Q: What does r2SCAN with semicore states give for a Zn atom (bonded to 4 O at 1.91 to 2.04 Å) in amorphous InGaZnO_x (In/Ga/Zn molar ratio 5/1/3) (defect-free, quenched sample 4) (remark: such values missed their lab check; a learned potential made the glass)?
A: The ⁶⁷Zn quadrupole coupling C_Q (eQV_zz/h) is -20.2 MHz.

Q: What does HSE06 on r2SCAN geometries give for a Zn atom (bonded to 5 O at 1.93 to 2.22 Å) in InGaZnO₄ (amorphous) (defect-free, quenched sample 8) (remark: such values missed their lab check; a learned potential made the glass)?
A: The ⁶⁷Zn quadrupole coupling C_Q (eQV_zz/h) is -25.6 MHz.

Task: estimate the LAK on r2SCAN geometries result for a Zn atom (bonded to 4 O; 3.73 Å from the defect) at an O vacancy holding two H (charge +2; as one H on metal and a hydroxyl; the missing O was bonded to 3 In and 1 Ga; nearest metals Ga at 1.8 Å, In at 2.3 Å, In at 2.5 Å, In at 2.5 Å and Ga at 3.6 Å) in amorphous InGaZnO_x (In/Ga/Zn molar ratio 2/1/2) (remark: such values missed their lab check; a learned potential made the glass).
Answer: ⁶⁷Zn quadrupole coupling C_Q (eQV_zz/h) 18.5 MHz

Q: What does LAK on r2SCAN geometries give for a Zn atom (bonded to 4 O; 3.38 Å from the defect) at an O vacancy holding two H (charge 0; as two H on metals; the missing O was bonded to 1 In, 1 Ga and 2 Zn; nearest metals In at 1.9 Å, Zn at 2.4 Å, Zn at 2.4 Å, Ga at 2.7 Å and Zn at 3.4 Å) in amorphous InGaZnO_x (In/Ga/Zn molar ratio 1/1/2) (remark: such values missed their lab check; a learned potential made the glass; includes a lasting rearrangement of the glass)?
A: The ⁶⁷Zn quadrupole coupling C_Q (eQV_zz/h) is 34.1 MHz.

Task: estimate the HSE06 on r2SCAN geometries result for a Zn atom (bonded to 3 O and 1 H; to 4 O without the defect; 1.69 Å from the defect) at an O vacancy holding two H (charge 0; as two H on metals; the missing O was bonded to 1 Ga and 3 Zn; nearest metals Zn at 1.7 Å, Zn at 1.9 Å, Zn at 1.9 Å, Ga at 2.4 Å and In at 3.5 Å) in amorphous In-Ga-Zn oxide (In:Ga:Zn = 1:2:1) (remark: such values missed their lab check; a learned potential made the glass; includes a lasting rearrangement of the glass).
Answer: ⁶⁷Zn quadrupole coupling C_Q (eQV_zz/h) 24.6 MHz

Task: estimate the HSE06 on r2SCAN geometries result for a Zn atom (bonded to 4 O; 3.34 Å from the defect) at an O vacancy holding two H (charge 0; as two H on metals; the missing O was bonded to 2 Ga and 1 Zn; nearest metals Ga at 1.7 Å, Zn at 2.0 Å, Ga at 2.0 Å, Ga at 3.1 Å and In at 3.4 Å) in amorphous InGaZnO_x (In/Ga/Zn molar ratio 1/3/2) (remark: such values missed their lab check; a learned potential made the glass; the sign means little, as η is near 1).
Answer: ⁶⁷Zn quadrupole coupling C_Q (eQV_zz/h) -25.2 MHz

Q: What does LAK on r2SCAN geometries give for a Zn atom (bonded to 5 O; to 6 O without the defect; 2.62 Å from the defect) at an O vacancy holding one H (charge -1; as H on metal; the missing O was bonded to 1 In and 3 Zn; nearest metals Ga at 1.5 Å, In at 1.8 Å, Zn at 2.5 Å, Zn at 2.6 Å and Zn at 3.3 Å) in amorphous InGaZnO_x (In/Ga/Zn molar ratio 1/1/4) (remark: such values missed their lab check; a learned potential made the glass; metals trap two of the electrons, and in HSE06 such forms are almost never as stable as charge +1)?
A: The ⁶⁷Zn quadrupole coupling C_Q (eQV_zz/h) is 19.9 MHz.

Q: What does r2SCAN give for a Zn atom (bonded to 4 O; 3.16 Å from the defect) at an O vacancy (charge +2; the missing O was bonded to 2 In and 2 Zn; nearest metals In at 2.1 Å, Zn at 2.6 Å, Zn at 2.6 Å, In at 2.7 Å and Zn at 3.2 Å) in amorphous In-Zn-O with In:Zn = 1:3 (remark: such values missed their lab check; a learned potential made the glass; includes a lasting rearrangement of the glass; the sign means little, as η is near 1)?
A: The ⁶⁷Zn quadrupole coupling C_Q (eQV_zz/h) is 15.3 MHz and the EFG asymmetry parameter η is 0.94.

Task: estimate the HSE06 on r2SCAN geometries result for a Zn atom (bonded to 5 O; 3.39 Å from the defect) at interstitial H (charge -1; as a hydroxyl; nearest metals Zn at 2.5 Å, Zn at 2.6 Å, In at 2.7 Å, In at 2.9 Å and Zn at 2.9 Å) in amorphous In-Ga-Zn oxide (In:Ga:Zn = 2:1:3) (remark: such values missed their lab check; a learned potential made the glass; it may ionize in a larger cell; metals trap two of the electrons, and in HSE06 such forms are almost never as stable as charge +1).
Answer: ⁶⁷Zn quadrupole coupling C_Q (eQV_zz/h) -28.4 MHz

Q: What does LAK on r2SCAN geometries give for a Zn atom (bonded to 4 O at 1.94 to 2.04 Å) in amorphous In-Zn-O with In:Zn = 1:5 (defect-free, quenched sample 2) (remark: such values missed their lab check; a learned potential made the glass)?
A: The ⁶⁷Zn quadrupole coupling C_Q (eQV_zz/h) is -17.5 MHz.

Q: What does HSE06 on r2SCAN geometries give for a Zn atom (bonded to 6 O at 1.99 to 2.37 Å) in amorphous InGaZnO_x (In/Ga/Zn molar ratio 2/2/1) (defect-free, quenched sample 3) (remark: such values missed their lab check; a learned potential made the glass)?
A: The ⁶⁷Zn quadrupole coupling C_Q (eQV_zz/h) is 19.1 MHz.

Q: What does HSE06 on r2SCAN geometries give for a Zn atom (bonded to 4 O; 3.70 Å from the defect) at an O vacancy holding one H (charge +1; as H on metal; the missing O was bonded to 2 Ga and 2 Zn; nearest metals Ga at 1.9 Å, Zn at 2.1 Å, Zn at 2.5 Å, Ga at 3.0 Å and Zn at 3.1 Å) in amorphous In-Ga-Zn oxide (In:Ga:Zn = 1:3:6) (remark: such values missed their lab check; a learned potential made the glass)?
A: The ⁶⁷Zn quadrupole coupling C_Q (eQV_zz/h) is -12.5 MHz.

Task: estimate the r2SCAN with semicore states result for a Zn atom (bonded to 4 O at 1.94 to 2.05 Å) in amorphous Ga-Zn-O with Ga:Zn = 1:2 (defect-free, quenched sample 1) (remark: such values missed their lab check; a learned potential made the glass).
Answer: ⁶⁷Zn quadrupole coupling C_Q (eQV_zz/h) -14.0 MHz

Q: What does LAK on r2SCAN geometries give for a Zn atom (bonded to 4 O; 3.12 Å from the defect) at an O vacancy (charge 0; the missing O was bonded to 2 In and 2 Zn; nearest metals Zn at 1.7 Å, In at 1.8 Å, In at 2.0 Å, Zn at 2.4 Å and Zn at 3.1 Å) in amorphous InGaZnO_x (In/Ga/Zn molar ratio 5/1/6) (remark: such values missed their lab check; a learned potential made the glass)?
A: The ⁶⁷Zn quadrupole coupling C_Q (eQV_zz/h) is -15.6 MHz.

Task: estimate the HSE06 on r2SCAN geometries result for a Zn atom (bonded to 4 O; 3.98 Å from the defect) at an O vacancy (charge +2; the missing O was bonded to 4 Zn; nearest metals Zn at 2.3 Å, Zn at 2.7 Å, Zn at 2.8 Å, Zn at 3.4 Å and Zn at 3.7 Å) in amorphous Ga-Zn-O with Ga:Zn = 1:5 (remark: such values missed their lab check; a learned potential made the glass).
Answer: ⁶⁷Zn quadrupole coupling C_Q (eQV_zz/h) 29.1 MHz

Task: estimate the r2SCAN result for a Zn atom (bonded to 4 O at 1.91 to 2.03 Å) in amorphous In-Zn-O with In:Zn = 2:1 (defect-free, quenched sample 1) (remark: such values missed their lab check; a learned potential made the glass).
Answer: ⁶⁷Zn quadrupole coupling C_Q (eQV_zz/h) -21.4 MHz and EFG asymmetry parameter η 0.12